Simulation summary

1. gas-phase dissociative ionization e⁻ + CuCl(C2Me2) → Cu(C2Me2) + Cl⁺ + 2 e⁻, C2Me2: 2-butyne: ωB97M-V//ωB97X-D3(BJ) (remark: not checked against measurements) thermochemical threshold energy at 0 K 18.06 eV
2. bare ruthenium(0001), reaction RuO4 → RuO3* + O* at a full inhibitor layer of HCOOH (bound by HCOOH → CHO2* + ½ H2; 7.6 per nm²), 10 Pa gas pressure, 1.57 nm² cell: transition-state theory on optB88-vdW//r2SCAN+rVV10 (remark: not checked against measurements; from a constrained structure, not a true saddle; other bonds change too; the product can fall back, so it assumes a further step that takes 1 s; the top may be a constrained point on the way into the layer; with estimated vibrations) log10 of the net rate per site in s⁻¹, ignoring competing reactions (150 °C) -7.1, log10 of the net rate per site in s⁻¹, ignoring competing reactions (250 °C) -7.3, log10 of the net rate per site in s⁻¹, ignoring competing reactions (350 °C) -8.2
3. tBuOH adsorbed on α-cristobalite SiO2(101) with 4.9 single silanols per nm², coverage 0.61 per nm², intact: rev-vdW-DF2//r2SCAN+rVV10 (remark: the same calculation in r2SCAN+rVV10 missed its lab check) adsorption energy (negative if bound) -0.91 eV
4. t-Hf$_{0.5}$Zr$_{0.5}$O$_2$ (space group P42/nmc) co-doped with 6.25% Y and 3.12% Ti on cation sites plus 1.56% compensating V_O per O site, 0 GPa, Zr$_{15}$Hf$_{14}$Y$_2$TiO$_{63}$ quasirandom supercell, single configuration: r²SCAN (remark: the same calculation in r2SCAN+rVV10 missed its lab check) mean static permittivity (at fixed strain) 44.6, lowest principal static permittivity (at fixed strain) 20.9, middle principal static permittivity (at fixed strain) 53.0, highest principal static permittivity (at fixed strain) 59.8
5. bare Pt(111), dicarbonyl(cyclopentadienyl)(ethyl)ruthenium adsorbed, 1.07 nm² cell: r2SCAN+rVV10 (remark: its electronic state is in doubt) molecular adsorption energy (negative if bound) -2.70 eV
6. polar orthorhombic (Pca21) ZrO2 with N on 1.56% of the anion sites and F on 1.56% of the anion sites, zero external stress, Zr$_{32}$O$_{62}$NF periodic cell, one domain, index 1 for the long axis and 3 for the polar axis, pointing along P relative to fluorite: HSE06 (remark: not checked against measurements) elastic constant C44 88 GPa, elastic constant C55 82 GPa, elastic constant C66 120 GPa
7. gaseous AgH⁺, doublet, cation of: silver monohydride: ωB97X-D3(BJ) Hirshfeld charge on the Ag atom 0.89 e, Hirshfeld charge on the H atom 0.11 e, Hirshfeld spin population on the Ag atom 0.50, Hirshfeld spin population on the H atom 0.50
8. C in P63/mmc, (0001) surface, graphitic structure, 20.0 Å slab, relaxed in the 1×1 cell, cut between atomic planes 3.33 Å apart, for the outermost C atom: r2SCAN+rVV10 outward displacement from the bulk site 0.00 Å, lateral displacement from the bulk site 0.00 Å, Bader charge 0.05 e, shortest C-C distance 1.417 Å
9. gaseous TeOBr, name: bromooxotellurium: ωB97M-V//ωB97X-D3(BJ) (remark: a ground state's spin is unsure) change in the anion's energy on relaxing from the neutral's geometry -0.19 eV
10. amorphous In-Ga-Zn oxide (In:Ga:Zn = 1:1:4), O atom (bonded to 1 Ga and 3 Zn; 2.49 Å from the defect) at an O vacancy holding two H (charge +2; as one H on metal and a hydroxyl; the missing O was bonded to 4 Zn; nearest metals Zn at 2.0 Å, Zn at 2.3 Å, Zn at 2.3 Å, Zn at 2.3 Å and Zn at 3.5 Å): r²SCAN (remark: such values missed their lab check; a learned potential made the glass) quadrupole coupling C_Q of ¹⁷O 2.86 MHz, field-gradient asymmetry η 0.76
11. La2Ni5B4 in C2/m, r2SCAN structure, axes b < c < a: r2SCAN + Boltzmann transport with a constant relaxation time (remark: this method missed its lab check on Hall coefficients for a constant mean free path; so anisotropic that a polycrystal's value can lie far from the mean) ordinary weak-field Hall coefficient at 295 K (negative if electron-like) (averaged over directions) -1.07 ×10⁻¹⁰ m³/C
12. the gas-phase dissociative ionization e⁻ + GeEt2 → GeEt + C2H5⁺ + 2 e⁻: CCSD(T)//ωB97X-D3(BJ) (remark: not checked against measurements) thermochemical threshold energy at 0 K 10.68 eV
13. amorphous In-Ga-Zn oxide (In:Ga:Zn = 10:1:1), O atom (bonded to 4 In at 2.09 to 2.28 Å), defect-free, quenched sample 1: HSE06 on r2SCAN geometries (remark: such values missed their lab check; a learned potential made the glass) quadrupole coupling C_Q of ¹⁷O -2.90 MHz
14. amorphous In-Ga-Zn-O (In:Ga:Zn = 3:1:2), In atom (neighbours O at 2.09, 2.11, 2.12, 2.15 and 2.20 Å; nearest metal Zn at 3.01 Å; 2.45 Å from the defect) at an O vacancy (charge +2; the missing O was bonded to 2 In and 1 Ga; nearest metals In at 2.2 Å, In at 2.5 Å, Ga at 3.0 Å, Ga at 3.1 Å and In at 3.3 Å): r²SCAN (remark: not checked against measurements; a learned potential made the glass; includes a lasting rearrangement of the glass; without the cell's charged background, about 0.2 eV higher per unit of positive charge; with the core hole its sign may differ) initial-state In 1s binding-energy shift (relative to its element's mean in the defect-free film) 0.49 eV, initial-state In 1s binding-energy shift (relative to the same atom without the defect) 0.42 eV
15. SiH$_2$Cl$_2$* dissociation to SiHCl$_2$* and H* on N(CH$_3$)$_2$-precovered (3.7 nm⁻²), Si-terminated C54-TiSi$_2$(111), lateral cell area: 1.36 nm²: harmonic transition-state theory on optB88-vdW//rev-vdW-DF2 (remark: the same calculation in rev-vdW-DF2 missed its lab check on clean surfaces' barriers; an adsorbed state may be short-lived; it may split as it lands; the layer rearranges into a higher form than its reference, and a lower one may exist) log10 of the forward rate constant in s⁻¹ (200 °C) 7.1, log10 of the forward rate constant in s⁻¹ (300 °C) 7.9, log10 of the forward rate constant in s⁻¹ (400 °C) 8.5
16. surface-bound Al(N(CH$_3$)$_2$)2 on IrAl (110), Al/Ir-terminated: rev-vdW-DF2 shortest bond from adsorbate Al to surface Ir 2.48 Å, shortest bond from adsorbate Al to surface Al 2.65 Å, shortest bond from adsorbate N to surface Al 2.16 Å, Al-N bond length within the adsorbate 1.91 Å, C-N bond length within the adsorbate 1.48 Å
17. amorphous In-Ga-Zn-O (In:Ga:Zn = 1:2:1), O atom (bonded to 1 In and 3 Zn at 1.90 to 2.23 Å), quenched sample no. 1, free of defects: r²SCAN (remark: such values missed their lab check; a learned potential made the glass) quadrupole coupling C_Q of ¹⁷O 1.30 MHz, field-gradient asymmetry η 0.28
18. anatase TiO2 with 1 Sr for Ti and 2 interstitial H in 16 formula units, lowest arrangement found, stress-free, space group C2: PBEsol (remark: not checked against measurements) lowest zone-center optical phonon (50-atom cell, no LO-TO splitting) 56 cm-1, highest zone-center optical phonon (50-atom cell, no LO-TO splitting) 3452 cm-1
19. amorphous MoO$_3$ with 4.1 × 10¹⁴ OH/cm² (model of Mo native oxide), reaction [C2H3O2]* + Ru(tmm)(CO)3 → [C2H3O2]Ru(tmm)(CO)2* + CO (Ru(tmm)(CO)3 = tricarbonyl(trimethylenemethane)ruthenium) at a full inhibitor layer of acetic acid (bound by AcOH + OH* → C2H3O2* + H2O; 4.1 per nm²), 10 Pa gas pressure, 1.46 nm² cell: transition-state theory on HSE06-D3(BJ)//r2SCAN+rVV10 (remark: not checked against measurements; a structure isn't fully relaxed; from a constrained structure, not a true saddle; one patch of a glass that a learned potential made; the reference layer relaxed to a lower form; with estimated vibrations) log10 of the rate constant of the reaction from the adsorbed state in s⁻¹ (250 °C) -7.3
20. H atom transfer from adsorbed CH$_3$NCCH$_2$ to the Si-terminated NiSi$_2$(111) surface, leaving CH$_2$CNCH$_2$*: harmonic transition-state theory on RPBE//rev-vdW-DF2 log10 of the forward rate constant in s⁻¹ (200 °C) 0.5, log10 of the forward rate constant in s⁻¹ (300 °C) 2.6, log10 of the forward rate constant in s⁻¹ (400 °C) 4.1, log10 of the backward rate constant in s⁻¹ (300 °C, per site at unit coverages) 7.7, log10 of the reaction probability per collision from the gas (300 °C) -7.2
21. an O vacancy with added F near the interface of Si4O5N2 on Si(001), 0.3 Å into the amorphous Si4O5N2 from interface 1: HSE06 (remark: one site in one model; its depth differs with its charge; this method missed its lab check) transition level above valence band of Si (+1/0) 0.45 eV
22. aminated monoclinic HfO2(001), with 3.8 bridging NH2 and 3.8 bridging OH per nm², C atom (in C6H18HfN3; bonded to 3 H and N; one of 6 alike) of the adsorbed product of the step N-H* + Hf(NMe2)4 → N-Hf(NMe2)3* + HNMe2, coverage 0.95 per nm²: r2SCAN+rVV10 (remark: the surface is metastable, as it has a lower form; the product may have lower forms) shortest bond length C-H 1.09 Å, longest bond length C-H 1.11 Å, bond length C-N 1.44 Å, height above the adsorbate-free surface's top heavy atom 1.9 Å
23. diamond cubic Si, Mg$_\text{Si}$ defect, charge 0, spin 1, about C3v symmetry, nucleus: Si with 4 Si at 2.35 to 2.36 Å, 3.69 Å from the atom with the most spin, mean of 6 alike: r2SCAN on HSE06 geometries net spin on the atom (in its Voronoi cell) 0.033 electrons
24. W_Hf at the 180° domain wall on (010) in polar orthorhombic Hf$_{0.5}$Zr$_{0.5}$O$_2$ (space group Pca2_1), tetragonal pattern unchanged across the wall, polar layers unshifted, cations ordered in alternating planes ⊥ c, charge q = +2, defect position (0, 0, 0) in nonpolar parent-cell coordinates, wall area 53 Å²/defect: r2SCAN+rVV10 (remark: not checked against measurements; the wall slides freely from some places; uncorrected for its images' field, which can attract the wall) binding energy to the wall (positive if they attract) 0.625 eV
25. Ru substituting for Ni at the Σ3 (112)[1-10] symmetric tilt grain boundary in CsCl-type NiAl, one solute atom per 0.80 nm²: PBEsol (remark: not checked against measurements) Rice-Wang change in the work of separation per solute atom (negative if embrittling) (solute left where the cleavage finds it) 0.65 eV
26. Gd,F-codoped monoclinic HfO$_2$ (P21/c) with Gd on 6.25% of cation sites and F on 3.12% of anion sites, 0 GPa, Hf$_{30}$Gd$_2$O$_{62}$F$_2$ quasirandom supercell, single configuration: r2SCAN+rVV10 effective coordination number of Gd 6.8, mean bond length of Gd 2.271 Å, effective coordination number of Hf 6.7, mean bond length of Hf 2.128 Å, effective coordination number of O 3.4, mean bond length of O 2.133 Å
27. wurtzite-type GaN with boron substituted on 4.17% of the cation sites, (0001) film, -3% biaxial strain, one Ga$_{46}$B$_2$N$_{48}$ SQS, single-domain: LDA (remark: the same calculation in r2SCAN+rVV10 missed its lab check) piezoelectric constant d33,f of a clamped film (along its normal) 0.95 pm/V
28. single Ir adatom on free-standing monolayer h-BN with one B monovacancy under 4% biaxial tensile strain: r2SCAN+rVV10 (remark: not checked against measurements; leaving the opening costs more) barrier to pass through the sheet from where it lands 1.12 eV
29. zinc-blende Si$_{0.5}$Ge$_{0.5}$, Si$_\text{i}$ defect, chemically ordered alloy, total spin moment of 1 μ_B in the +1 charge state and 0 μ_B in the 0 charge state: HSE06 (remark: one charge is never the lowest (negative U)) mass-weighted displacement ΔQ between the charge states (+1/0) 5.11 amu^½ Å, largest displacement of an atom between the charge states (+1/0) 0.67 Å
30. wurtzite ZnO in P6$_3$mc, Cu$_\text{Zn}$-V$_\text{O}$ pair, lowest-energy configuration for each charge state: HSE06 (remark: not checked against measurements) change in formation energy at a hydrostatic volume change of -1.5% (charge -1, Fermi level at the valence band top) -154 meV, change in formation energy at a hydrostatic volume change of +1.5% (charge -1, Fermi level at the valence band top) 134 meV, change in formation energy at -2% biaxial strain in the (001) plane (charge -1, Fermi level at the valence band top) -283 meV, change in formation energy at +2% biaxial strain in the (001) plane (charge -1, Fermi level at the valence band top) 231 meV, change in formation energy at -1% strain under uniaxial stress along [100] in the most favourable orientation (charge -1, Fermi level at the valence band top) -59 meV, change in formation energy at +1% strain under uniaxial stress along [100] in the most favourable orientation (charge -1, Fermi level at the valence band top) 10 meV
31. amorphous In-Ga-Zn-O (In:Ga:Zn = 5:1:6), In atom (neighbours O at 2.12, 2.17, 2.18, 2.18, 2.24 and 2.24 Å; nearest metal Zn at 2.88 Å; 3.36 Å from the defect) at interstitial H (charge 0; as H on metal; nearest metals Zn at 1.7 Å, In at 2.5 Å, Zn at 3.1 Å, In at 3.1 Å and In at 3.3 Å): HSE06 on r2SCAN geometries (remark: a learned potential made the glass; the structure isn't a minimum in HSE06; this method's Ga and In couplings were 30 to 70% too small in two measured radicals; the isotropic part lacks core polarization; this form is never the stable one in HSE06) isotropic ¹¹⁵In hyperfine coupling -45.0 MHz, principal ¹¹⁵In hyperfine value (smallest in size) -43.6 MHz, principal ¹¹⁵In hyperfine value (middle in size) -44.6 MHz, principal ¹¹⁵In hyperfine value (largest in size) -46.9 MHz
32. the gas-phase dissociative electron attachment e⁻ + Nb(OEt)3 → Nb(OEt)2⁻ + OEt: ωB97M-V//ωB97X-D3(BJ) (remark: not checked against measurements; a structure keeps a stray imaginary mode) thermochemical threshold energy at 0 K 3.61 eV